formula & space group & functional & result \\
\hline
barium ditelluride & I4/mcm & r2SCAN+rVV10 & square root of the c-axis mean-square displacement (MSD) of Ba at 298 K 0.113 angstrom; rms vibrational amplitude of barium in a direction perpendicular to c at 298 K 0.123 angstrom; square root of the c-axis mean-square displacement (MSD) of Te at 298 K 0.130 angstrom; rms vibrational amplitude of tellurium in a direction perpendicular to c at 298 K 0.129 angstrom \\
Mo3Al8 & C2/m & r2SCAN & square root of the a-axis mean-square displacement of Mo at 298 K 0.052 angstrom; root-mean-square displacement of molybdenum atoms along b at 298 K 0.051 angstrom; square root of the c-axis mean-square displacement (MSD) of Mo at 298 K 0.052 angstrom; square root of the a-axis mean-square displacement of Al at 298 K 0.072 angstrom; root-mean-square displacement of aluminum atoms along b at 298 K 0.069 angstrom; square root of the c-axis mean-square displacement (MSD) of Al at 298 K 0.069 angstrom \\
SrMg2Al2N4 & Cm & r2SCAN & square root of the a-axis mean-square displacement of Al at 298 K 0.059 angstrom; root-mean-square displacement of aluminum atoms along b at 298 K 0.060 angstrom; square root of the c-axis mean-square displacement (MSD) of Al at 298 K 0.059 angstrom; square root of the a-axis mean-square displacement of N at 298 K 0.070 angstrom; root-mean-square displacement of nitrogen atoms along b at 298 K 0.065 angstrom; square root of the c-axis mean-square displacement (MSD) of N at 298 K 0.069 angstrom \\
ZnNiP4O12 & C2/c & r2SCAN+U & square root of the a-axis mean-square displacement of Zn at 298 K 0.089 angstrom; root-mean-square displacement of zinc atoms along b at 298 K 0.079 angstrom; square root of the c-axis mean-square displacement (MSD) of Zn at 298 K 0.090 angstrom; square root of the a-axis mean-square displacement of Ni at 298 K 0.076 angstrom; root-mean-square displacement of nickel atoms along b at 298 K 0.074 angstrom; square root of the c-axis mean-square displacement (MSD) of Ni at 298 K 0.073 angstrom \\